compound, case, method, remark, "segregation energy at the most stable site, relative to a substitutional site in bulk IrAl (negative = favorable segregation) [eV]"
P substituting for Al at the coincidence interface of IrAl(110) with O-terminated α-quartz SiO2(0001), "one solute atom per 1.27 nm², matched at 10:6 surface cells, rotated by 0°, SiO2 strained by 1.4% and -0.6%", r2SCAN meta-GGA, "not checked against measurements; an idealized interface, with no sites tried inside the SiO2; the partner has distorted; the host has moments that may be an artifact", -3.05
Mo substituting for Al at the Σ5 (310)[001] symmetric tilt grain boundary in CsCl-type IrAl, one solute atom per 0.85 nm², RPBE, not checked against measurements, -1.70